crystal	space group	case	method	remark	result
rock-salt MgO	-	complex of Al substituting for Mg and interstitial H (Al_Mg–Hᵢ), charge +1, spin 1/2, about Cs symmetry, nucleus: O with 1 H at 1.97 Å and 6 Mg at 2.06 to 2.18 Å, 1.97 Å from the atom with the most spin	r2SCAN on HSE06 geometries	this charge is never the stable one; in a test radical the isotropic part was over 25% off the all-electron value	isotropic ¹⁷O hyperfine coupling a -72.2 MHz; axial ¹⁷O hyperfine coupling b (A∥ = a + 2b) -16.9 MHz
ordered Hf₀.₅Zr₀.₅O₂	Pc	complex of F substituting for O and W substituting for Hf (F_O–W_Hf), polar orthorhombic phase, Hf and Zr in alternate (001) planes, charge +1, spin 1, on the O site with 2 Hf and 1 Zr at a mean 2.11 Å, about C1 symmetry, nucleus: O with 1 W at 2.07 Å, 2 Zr at 2.14 to 2.26 Å and 1 Hf at 2.24 Å, 2.07 Å from the atom with the most spin	DFT-HSE06	-	isotropic ¹⁷O hyperfine coupling a 0.13 MHz; axial ¹⁷O hyperfine coupling b (A∥ = a + 2b) 2.83 MHz; quadrupole coupling eQVzz/h of ¹⁷O -2.54 MHz; field-gradient asymmetry η 0.44; net spin on the atom (in its Voronoi cell) 0.063 electrons; net p spin on the atom (in its PAW sphere) 0.018 electrons
monoclinic Ga₂O₃	-	complex of Hf substituting for Ga and Li substituting for Ga (Hf_Ga–Li_Ga), charge 0, spin 1/2, on the Ga site with 6 O at a mean 2.00 Å and the Ga site with 6 O at a mean 2.00 Å, about C1 symmetry, nucleus: O with 2 Ga at 1.90 to 2.06 Å and 1 Li at 2.13 Å, with the most spin	PBEsol on HSE06 geometries	-	isotropic ¹⁷O hyperfine coupling a -22.8 MHz; axial ¹⁷O hyperfine coupling b (A∥ = a + 2b) -85.9 MHz; quadrupole coupling eQVzz/h of ¹⁷O -7.60 MHz; net spin on the atom (in its Voronoi cell) 0.590 electrons
monoclinic HfO2	P21/c	S on O's site next to a vacancy of O, charge -1, spin 1/2, on the O site with 3 Hf at a mean 2.08 Å and the O site with 3 Hf at a mean 2.08 Å, about C1 symmetry, nucleus: O with 4 Hf at 2.14 to 2.26 Å, 2.14 Å from the atom with the most spin	PBEsol on HSE06 geometries	this charge is never the stable one	isotropic ¹⁷O hyperfine coupling a -0.22 MHz; axial ¹⁷O hyperfine coupling b (A∥ = a + 2b) -5.50 MHz; net spin on the atom (in its Voronoi cell) 0.067 electrons
quartz (SiO₂)	P3₂21	complex of Hf substituting for Si and interstitial Na (Hf_Si–Naᵢ), charge 0, spin 1/2, about C1 symmetry, nucleus: O with 2 Si at 1.62 to 1.63 Å, 3.39 Å from the atom with the most spin	r2SCAN on HSE06 geometries	this charge is never the stable one; in a test radical the isotropic part was over 25% off the all-electron value	isotropic ¹⁷O hyperfine coupling a -19.8 MHz; axial ¹⁷O hyperfine coupling b (A∥ = a + 2b) -1.85 MHz
m-ZrO₂	-	complex of Cl substituting for O and N substituting for O (Cl_O–N_O), charge +1, spin 1/2, on the O site with 3 Zr at a mean 2.09 Å and the O site with 3 Zr at a mean 2.09 Å, about C1 symmetry, nucleus: O with 3 Zr at 2.04 to 2.22 Å, 2.77 Å from the atom with the most spin	DD-PBE0 on HSE06 geometries	this charge is never the stable one	isotropic ¹⁷O hyperfine coupling a -9.90 MHz; axial ¹⁷O hyperfine coupling b (A∥ = a + 2b) -5.43 MHz; quadrupole coupling eQVzz/h of ¹⁷O -0.79 MHz; net spin on the atom (in its Voronoi cell) 0.032 electrons
α-Al₂O₃	-	interstitial Mo (Moᵢ), charge +1, spin 1/2, about Ci symmetry, nucleus: O with 4 Al at 1.88 to 2.14 Å and 1 Mo at 2.12 Å, 2.12 Å from the atom with the most spin, mean of 2 alike	DFT-HSE06	-	isotropic ¹⁷O hyperfine coupling a 1.63 MHz; axial ¹⁷O hyperfine coupling b (A∥ = a + 2b) -3.91 MHz; quadrupole coupling eQVzz/h of ¹⁷O 1.69 MHz; field-gradient asymmetry η 0.75; net spin on the atom (in its Voronoi cell) 0.034 electrons; net p spin on the atom (in its PAW sphere) 0.009 electrons
zircon-type HfSiO₄	-	complex of Al substituting for Si and N substituting for O (Al_Si–N_O), charge +1, spin 1/2, about C1 symmetry, nucleus: O with 1 Si at 1.60 Å and 2 Hf at 2.13 to 2.33 Å, 2.49 Å from the atom with the most spin	DFT-HSE06	this charge is never the stable one	isotropic ¹⁷O hyperfine coupling a -8.97 MHz; axial ¹⁷O hyperfine coupling b (A∥ = a + 2b) -8.78 MHz; quadrupole coupling eQVzz/h of ¹⁷O -2.90 MHz; field-gradient asymmetry η 0.78; net spin on the atom (in its Voronoi cell) 0.049 electrons; net s spin on the atom (in its PAW sphere) 0.001 electrons
wurtzite ZnO	P6₃mc	complex of Ag substituting for Zn and Ga substituting for Zn (Ag_Zn–Ga_Zn), charge +1, spin 1/2, about C1 symmetry, nucleus: O with 3 Zn at 1.93 to 1.99 Å and 1 Ag at 2.08 Å, 2.08 Å from the atom with the most spin	DFT-HSE06	-	isotropic ¹⁷O hyperfine coupling a -21.4 MHz; axial ¹⁷O hyperfine coupling b (A∥ = a + 2b) -23.8 MHz; quadrupole coupling eQVzz/h of ¹⁷O -1.87 MHz; field-gradient asymmetry η 0.42; net spin on the atom (in its Voronoi cell) 0.140 electrons; net s spin on the atom (in its PAW sphere) 0.004 electrons
tetragonal SrTiO3	I4/mcm	Co on Ti's site, charge -1, spin 2, about C1 symmetry, nucleus: O with 1 Co at 1.85 Å, 1 Ti at 2.05 Å and 3 Sr at 2.64 to 2.78 Å, 1.85 Å from the atom with the most spin	DD-PBE0 on HSE06 geometries	the ground state is unsure; some of the distortion may be the host's own	isotropic ¹⁷O hyperfine coupling a -18.2 MHz; axial ¹⁷O hyperfine coupling b (A∥ = a + 2b) -1.48 MHz; quadrupole coupling eQVzz/h of ¹⁷O -1.99 MHz; net spin on the atom (in its Voronoi cell) 0.290 electrons
rutile TiO₂	P4₂/mnm	vanadium substituting for Ti, charge -1, spin 1, about D2h symmetry, nucleus: O with 2 Ti at 1.91 to 1.93 Å and 1 V at 2.00 Å, 2.0 Å from the atom with the most spin, mean of 2 alike	DD-PBE0 on HSE06 geometries	-	isotropic ¹⁷O hyperfine coupling a 2.80 MHz; axial ¹⁷O hyperfine coupling b (A∥ = a + 2b) 1.07 MHz; quadrupole coupling eQVzz/h of ¹⁷O -1.50 MHz; net spin on the atom (in its Voronoi cell) 0.005 electrons